{"compound": "LaY₂Ni₄In₂", "space_group": "#12", "method": "DFT (r2SCAN)", "Im ε_inter at ħω = 0.5 eV": 83, "Im ε_inter at ħω = 0.75 eV": 47, "Im ε_inter at ħω = 1 eV": 30, "Im ε_inter at ħω = 1.25 eV": 23, "Im ε_inter at ħω = 1.5 eV": 19, "Im ε_inter at ħω = 2 eV": 18}
{"compound": "Ta₂Nb₃B₆", "space_group": "#65", "method": "DFT (r2SCAN)", "mean Bader charge on tantalum atoms [e]": 1.15, "mean Bader charge on niobium atoms [e]": 1.20, "mean Bader charge on boron atoms [e]": -0.99}
{"compound": "Sm₂Pt₃Ge₅", "space_group": "#72", "method": "DFT (r2SCAN)", "4p orbital population per Ge atom (occupied states)": 2.8, "occupied Ge 4p band center relative to the Fermi level [eV]": -4.25}
{"compound": "Rb₃CaCd₂F₉", "space_group": "#164", "method": "hybrid DFT (HSE06)", "theoretical minimum vertical gap between the valence and conduction bands [eV]": 6.35, "theoretical Eg^SOC [eV]": 6.35}
{"compound": "ordered CdGe₀.₅Si₀.₅As₂", "space_group": "#82", "method": "r2SCAN+rVV10", "ab-plane hole mass [m_0]": 0.43, "effective hole mass along the crystallographic c axis [m_0]": 0.16}
{"compound": "CdInPSe", "space_group": "#160", "method": "r2SCAN+rVV10 shifted to the HSE06 gap", "refractive index for 589 nm light polarised normal to the c axis": 3.07, "refractive index at 589 nm for light polarized along c": 3.06}
{"compound": "AgPdSn₂F₁₁", "space_group": "#12", "method": "DFT (r2SCAN)", "size of the spin moment per palladium atom with spin-orbit interaction included [μB]": 1.44}
{"compound": "EuCrF₆", "space_group": "#225", "method": "r2SCAN+U", "volume [Å3/atom]": 17.7}
{"compound": "BaAu₆Sn₈", "space_group": "#148", "method": "DFT (r2SCAN)", "mean Bader charge on barium atoms [e]": 1.31, "mean Bader charge on gold atoms [e]": -0.95, "mean Bader charge on tin atoms [e]": 0.55}
{"compound": "AgPtO₃", "space_group": "#227", "method": "DFT (r2SCAN)", "ε1 at 633 nm": 4.1, "ε2 at 633 nm": 2.2}
{"compound": "V4AlC2P", "space_group": "P-6m2", "method": "DFT (r2SCAN)", "bulk modulus K [GPa]": 202}
{"compound": "PuSnCl5", "space_group": "P21/m", "method": "r2SCAN+rVV10 shifted to the HSE06 gap", "589 nm refractive index along an indicatrix axis inclined at 32° to a": 1.92, "n(589 nm) at 31° from c": 1.99, "RI at 589 nm (along b)": 2.01}